Computed values

According to PBEsol, Ti2Ag (space group I4/mmm) (+3% equibiaxial strain in (001)) has a basal-plane ρλ of 18.72 10⁻¹⁶ Ω m², a ρλ along the c-axis of 11.68 10⁻¹⁶ Ω m², a strain energy E_s of 6.301 meV atom⁻¹ and an average in-plane stress (tensile positive) of 2.439 GPa.
At the PBE level, fcc Cu (+0.8% equibiaxial strain in (001)) shows a basal-plane ρλ of 6.758 10⁻¹⁶ Ω m², a ρλ along the c-axis of 6.824 10⁻¹⁶ Ω m², a strain energy E_s of 0.139 meV atom⁻¹ and an average in-plane stress (tensile positive) of 0.564 GPa.
At the PBEsol level, Ta (space group Im-3m) (+0.5% biaxial strain in the (001) plane) shows a basal-plane ρλ of 4.186 10⁻¹⁶ Ω m², a ρλ along the c-axis of 4.090 10⁻¹⁶ Ω m², a strain energy E_s of 0.732 meV atom⁻¹ and an average in-plane stress (tensile positive) of 1.285 GPa.
At the r2SCAN level, hcp Li (+1.5% uniaxial deformation along [0001]) shows a basal-plane ρλ of 9.528 10⁻¹⁶ Ω m² and a ρλ along the c-axis of 10.51 10⁻¹⁶ Ω m².
At the PBEsol level, HfTiNbN3 (space group I4mm) shows a basal-plane ρλ of 5.353 10⁻¹⁶ Ω m², a ρλ along the c-axis of 21.99 10⁻¹⁶ Ω m², a ν_VRH of 0.262, an isotropic aggregate V_P of 7.268 km s⁻¹, a v_t (polycrystal) of 4.128 km s⁻¹ and a Θ_D (elastic) of 623.5 K.
According to r2SCAN, Hf2TaC3 (space group P-3m1) has a basal-plane ρλ of 13.42 10⁻¹⁶ Ω m², a ρλ along the c-axis of 15.40 10⁻¹⁶ Ω m², a ν_VRH of 0.189, an isotropic aggregate V_P of 6.535 km s⁻¹, a v_t (polycrystal) of 4.048 km s⁻¹ and a Θ_D (elastic) of 580.9 K.
At the optB86b-vdW level, hexagonal close-packed Os (+0.8% equibiaxial strain in (0001)) shows a basal-plane ρλ of 6.544 10⁻¹⁶ Ω m², a ρλ along the c-axis of 4.368 10⁻¹⁶ Ω m², a strain energy E_s of 5.077 meV atom⁻¹ and an average in-plane stress (tensile positive) of 6.701 GPa.
According to r2SCAN, TiMoN (space group I41md) has a basal-plane ρλ of 12.00 10⁻¹⁶ Ω m², a ρλ along the c-axis of 17.63 10⁻¹⁶ Ω m², a ν_VRH of 0.305, an isotropic aggregate V_P of 7.047 km s⁻¹, a v_t (polycrystal) of 3.731 km s⁻¹ and a Θ_D (elastic) of 542.8 K.